Simulation summary

Crystal	Symmetry	Case	Functional	Remark	Result
4H-carborundum	-	nitrogen–oxygen complex (NC–OC), 4H polytype, charge 0, spin 1/2, on the hexagonal site of C and the quasi-cubic site of C, about Cs symmetry, nucleus: Si with 4 C at 1.87 to 1.90 Å, 3.1 Å from the atom with the most spin, mean of 2 alike	hybrid DFT (HSE06)	this charge is never the stable one	net spin on the atom (in its Voronoi cell) 0.010 electrons; net s spin on the atom (in its PAW sphere) 0.004 electrons; net p spin on the atom (in its PAW sphere) 0.002 electrons; net d spin on the atom (in its PAW sphere) 0.001 electrons
diamond cubic elemental silicon	-	platinum–hydrogen complex (Pt_Si–H_i), charge 0, spin 1/2, about Cs symmetry, nucleus: Pt with 1 H at 1.62 Å and 4 Si at 2.37 to 2.38 Å, part of the defect and with the most spin	PBEsol on HSE06 geometries	-	net spin on the atom (in its Voronoi cell) 0.162 electrons
HfO2 (hafnium(IV) oxide)	Pca2_1, #29	interstitial oxygen (O_i), charge +1, spin 1/2, about C1 symmetry, nucleus: Hf with 7 O at 2.03 to 2.25 Å, 4.56 Å from the atom with the most spin	r²SCAN on HSE06 geometries	this charge is never the stable one; the electron may be partly the host's own	net spin on the atom (in its Voronoi cell) 0.002 electrons
sinoite (disilicon dinitride oxide)	-	boron–vacancy complex (BSi–VN), charge -1, spin 1/2, about C1 symmetry, nucleus: Si with 1 O at 1.64 Å and 3 N at 1.71 to 1.75 Å, 4.84 Å from the atom with the most spin	r²SCAN on HSE06 geometries	this charge is never the stable one	net spin on the atom (in its Voronoi cell) 0.011 electrons
α-quartz SiO2	P3221	C on O's site next to P on Si's site, charge +1, spin 1, about C1 symmetry, nucleus: P with 3 O at 1.53 Å and 1 C at 1.71 Å, part of the defect, 1.71 Å from the atom with the most spin	PBEsol on HSE06 geometries	-	net spin on the atom (in its Voronoi cell) 0.068 electrons
beta-Si3N4	P63/m	interstitial C, charge 0, spin 1, about Cs symmetry, nucleus: Si with 3 N at 1.72 to 1.73 Å and 1 C at 1.86 Å, 2.55 Å from the atom with the most spin, mean of 2 alike	DD-PBE0 on HSE06 geometries	-	net spin on the atom (in its Voronoi cell) 0.058 electrons